Relaxed structures from a DFT study of these cases:
- an N vacancy with added 2 H near the interface of pseudomorphic Al0.25Ga0.75N on GaN(0001)
- an N vacancy near the interface of pseudomorphic Al0.25Ga0.75N on GaN(0001)

They can include metastable forms and reference structures, such as a clean host or a free molecule. Learned potentials proposed many of the starting structures, and made any amorphous part.

A periodic cell (Al20Ga140H2N159, charge -2, net moment 1 μB), relaxed in HSE06:
321
Lattice="12.7344 0 0 0 11.0283 0 0 0 25.7721" pbc="T T T"
N 3.183 1.831 0.661
N 6.366 1.833 0.706
N 9.55 1.831 0.661
N 12.733 1.833 0.706
N 1.589 4.588 0.706
N 4.776 4.589 0.707
N 7.955 4.588 0.706
N 11.144 4.589 0.707
N 0 7.345 0.662
N 3.182 7.347 0.707
N 6.365 7.345 0.664
N 9.55 7.347 0.708
N 1.593 10.098 0.708
N 4.771 10.099 0.709
N 7.96 10.101 0.708
N 11.141 10.099 0.708
Ga 1.596 0.913 1.333
Ga 4.769 0.913 1.335
Ga 7.963 0.914 1.335
Ga 11.136 0.913 1.333
Ga -0.001 3.669 1.348
Ga 3.182 3.663 1.335
Ga 6.365 3.669 1.347
Ga 9.55 3.663 1.333
Ga 1.586 6.428 1.338
Ga 4.777 6.43 1.339
Ga 7.953 6.429 1.336
Ga 11.148 6.43 1.338
Ga -0.001 9.174 1.34
Ga 6.366 9.177 1.337
Ga 3.182 9.18 1.354
Ga 9.55 9.182 1.35
N 1.593 0.904 3.284
N 4.773 0.905 3.287
N 7.959 0.907 3.288
N 11.138 0.904 3.286
N 3.182 3.661 3.287
N 6.365 3.664 3.295
N 9.549 3.662 3.286
N 12.733 3.663 3.295
N 1.589 6.421 3.29
N 4.772 6.425 3.294
N 7.955 6.424 3.29
N 11.147 6.426 3.292
N 0 9.17 3.295
N 3.181 9.172 3.304
N 6.366 9.176 3.291
N 9.549 9.178 3.299
Ga -0.001 1.821 3.925
Ga 3.182 1.823 3.93
Ga 6.365 1.824 3.929
Ga 9.55 1.825 3.931
Ga 1.591 4.583 3.934
Ga 4.773 4.585 3.931
Ga 7.958 4.585 3.929
Ga 11.139 4.585 3.928
Ga 6.364 7.34 3.939
Ga 9.55 7.339 3.935
Ga 1.59 10.096 3.935
Ga 4.773 10.095 3.935
Ga 7.956 10.097 3.933
Ga 11.143 10.095 3.934
Ga 0.006 7.334 3.953
Ga 3.175 7.333 3.951
N 3.182 1.815 5.876
N 6.364 1.821 5.881
N 9.548 1.821 5.881
N 12.731 1.812 5.871
N 1.589 4.571 5.88
N 4.775 4.584 5.879
N 7.956 4.583 5.879
N 11.135 4.585 5.875
N 0.012 7.325 5.909
N 3.166 7.324 5.909
N 6.363 7.337 5.891
N 9.549 7.337 5.888
N 1.59 10.091 5.887
N 4.77 10.088 5.888
N 7.956 10.094 5.887
N 11.143 10.088 5.886
Ga 1.589 0.903 6.524
Ga 4.772 0.901 6.524
Ga 7.956 0.904 6.524
Ga 11.142 0.901 6.521
Ga 3.182 3.656 6.519
Ga 6.365 3.661 6.519
Ga 9.547 3.662 6.517
Ga 12.727 3.654 6.512
Ga 4.769 6.418 6.535
Ga 7.957 6.419 6.529
Ga 11.143 6.418 6.533
Ga 0.002 9.169 6.534
Ga 3.176 9.168 6.536
Ga 6.364 9.175 6.53
Ga 9.549 9.174 6.529
Ga 1.588 6.378 6.593
N 3.211 3.637 8.445
N 12.692 3.63 8.435
N 1.591 0.906 8.475
N 4.781 0.894 8.475
N 7.957 0.902 8.477
N 11.131 0.893 8.472
N 6.374 3.66 8.468
N 9.536 3.66 8.464
N 4.768 6.424 8.487
N 7.957 6.423 8.482
N 11.145 6.425 8.484
N 0.004 9.173 8.484
N 3.175 9.169 8.489
N 6.366 9.175 8.483
N 9.547 9.174 8.485
N 1.587 6.334 8.568
Ga 3.191 1.822 9.112
Ga 6.366 1.825 9.113
Ga 9.548 1.827 9.108
Ga 12.721 1.817 9.11
Ga 4.776 4.577 9.104
Ga 7.957 4.583 9.115
Ga 11.133 4.578 9.099
Ga 0.015 7.329 9.142
Ga 3.161 7.322 9.144
Ga 6.36 7.337 9.124
Ga 9.553 7.336 9.126
Ga 1.589 10.103 9.125
Ga 4.773 10.092 9.12
Ga 7.956 10.096 9.12
Ga 11.142 10.093 9.12
Ga 1.579 4.41 9.29
N 4.837 4.595 11.047
N 11.082 4.598 11.043
N 3.208 1.834 11.067
N 6.38 1.837 11.071
N 9.537 1.842 11.064
N 12.711 1.825 11.066
N 7.963 4.602 11.07
N 9.555 7.35 11.082
N 3.192 7.432 11.089
N 6.361 7.352 11.078
N 12.716 7.456 11.08
N 1.59 10.149 11.084
N 4.797 10.132 11.077
N 7.955 10.107 11.078
N 11.12 10.138 11.076
Ga 0.036 3.728 11.586
Ga 3.175 3.719 11.636
Ga 4.787 0.935 11.714
Ga 7.962 0.917 11.709
Ga 11.126 0.94 11.712
Ga 1.594 0.962 11.704
Ga 6.384 3.678 11.693
Ga 9.542 3.678 11.702
H 0.637 5.258 11.704
Ga 4.747 6.428 11.705
Ga 7.957 6.436 11.706
Ga 11.177 6.433 11.701
Ga 3.195 9.247 11.707
Ga 6.366 9.185 11.713
Ga 9.551 9.188 11.701
Ga 12.718 9.256 11.719
H 2.528 5.213 11.767
Ga 1.582 6.601 11.862
N 0.023 3.68 13.609
N 6.374 3.687 13.649
N 7.992 0.945 13.675
N 1.626 0.951 13.672
N 4.755 0.951 13.679
N 11.11 0.956 13.678
N 3.185 3.636 13.665
N 9.556 3.654 13.671
N 4.803 6.463 13.677
N 7.932 6.46 13.674
N 11.185 6.467 13.675
N 3.193 9.225 13.663
N 6.369 9.164 13.68
N 9.553 9.2 13.655
N 12.727 9.193 13.689
N 1.566 6.551 13.817
Ga 0.008 1.865 14.268
Al 3.185 1.853 14.266
Ga 6.373 1.855 14.286
Al 9.552 1.854 14.271
Ga 1.599 4.631 14.251
Ga 4.767 4.599 14.268
Ga 7.963 4.604 14.283
Ga 11.171 4.601 14.255
Ga 3.211 7.398 14.328
Al 6.368 7.357 14.269
Ga 9.557 7.359 14.28
Al 12.716 7.399 14.317
Ga 1.595 10.131 14.292
Ga 4.783 10.13 14.293
Ga 7.963 10.116 14.287
Ga 11.135 10.135 14.293
N 3.187 1.847 16.171
N 0.002 1.887 16.239
N 6.371 1.885 16.247
N 9.55 1.851 16.17
N 1.564 4.594 16.236
N 4.808 4.589 16.24
N 7.932 4.589 16.245
N 11.179 4.589 16.232
N 6.37 7.362 16.17
N 9.55 7.398 16.245
N 12.717 7.38 16.207
N 7.99 10.102 16.248
N 3.202 7.411 16.282
N 1.624 10.106 16.256
N 4.751 10.107 16.254
N 11.108 10.11 16.254
Ga 1.6 0.939 16.842
Ga 4.771 0.938 16.846
Ga 7.968 0.934 16.844
Ga 11.138 0.942 16.842
Al 0.007 3.691 16.83
Ga 3.182 3.682 16.833
Al 6.368 3.688 16.837
Ga 9.557 3.682 16.836
Ga 7.954 6.448 16.842
Ga 11.144 6.444 16.849
Ga 1.585 6.454 16.832
Ga 6.369 9.191 16.846
Al 9.552 9.2 16.842
Ga 4.79 6.444 16.851
Al 3.188 9.211 16.856
Ga 12.732 9.206 16.859
N 0.001 3.686 18.729
N 6.369 3.684 18.733
N 3.185 9.205 18.747
N 9.552 9.197 18.737
N 1.625 0.949 18.805
N 4.745 0.948 18.807
N 7.993 0.945 18.805
N 11.111 0.949 18.804
N 3.185 3.647 18.8
N 9.553 3.647 18.8
N 1.56 6.462 18.802
N 4.812 6.458 18.811
N 7.928 6.46 18.804
N 11.173 6.457 18.809
N 0 9.167 18.816
N 6.369 9.159 18.807
Al 3.185 1.848 19.403
Al 9.552 1.847 19.402
Ga 0.001 1.857 19.403
Ga 6.369 1.855 19.405
Ga 1.587 4.601 19.399
Ga 4.783 4.597 19.405
Ga 7.954 4.598 19.403
Ga 11.151 4.597 19.405
Al 0.001 7.36 19.401
Ga 3.184 7.368 19.402
Al 6.369 7.359 19.407
Ga 9.551 7.367 19.407
Ga 1.599 10.118 19.412
Ga 4.772 10.115 19.41
Ga 7.967 10.112 19.406
Ga 11.135 10.116 19.408
N 3.184 1.842 21.294
N 9.551 1.842 21.293
N 0 7.356 21.293
N 6.369 7.356 21.297
N 0 1.88 21.364
N 6.368 1.879 21.364
N 1.56 4.58 21.361
N 4.808 4.579 21.365
N 7.927 4.58 21.363
N 11.176 4.579 21.364
N 3.184 7.393 21.364
N 9.551 7.393 21.366
N 1.625 10.096 21.369
N 4.745 10.095 21.368
N 7.992 10.094 21.366
N 11.109 10.095 21.367
Ga 1.6 0.928 21.969
Ga 4.768 0.927 21.968
Ga 7.967 0.927 21.968
Ga 11.135 0.928 21.968
Al 0.001 3.679 21.968
Ga 3.183 3.671 21.967
Al 6.368 3.679 21.968
Ga 9.551 3.67 21.968
Ga 1.584 6.441 21.966
Ga 4.783 6.44 21.967
Ga 7.952 6.44 21.969
Ga 11.151 6.44 21.967
Ga 0 9.184 21.968
Al 3.184 9.193 21.969
Ga 6.368 9.184 21.97
Al 9.551 9.193 21.97
N 1.626 0.937 23.924
N 4.741 0.937 23.924
N 7.993 0.937 23.923
N 11.108 0.937 23.924
N 3.183 3.635 23.923
N 9.551 3.634 23.923
N 0 3.675 23.86
N 6.367 3.675 23.86
N 1.557 6.451 23.922
N 4.81 6.452 23.923
N 7.924 6.451 23.925
N 11.177 6.452 23.923
N 0 9.148 23.924
N 6.367 9.148 23.925
N 3.184 9.188 23.861
N 9.551 9.188 23.862
Ga 0 1.841 24.528
Al 3.183 1.836 24.537
Ga 6.367 1.841 24.528
Al 9.55 1.836 24.537
Ga 1.587 4.591 24.528
Ga 4.779 4.591 24.529
Ga 7.954 4.59 24.529
Ga 11.147 4.591 24.529
Al 0 7.35 24.537
Al 6.366 7.349 24.539
Ga 3.183 7.355 24.529
Ga 9.551 7.355 24.53
Ga 1.596 10.103 24.53
Ga 4.77 10.104 24.53
Ga 7.963 10.104 24.53
Ga 11.139 10.104 24.529
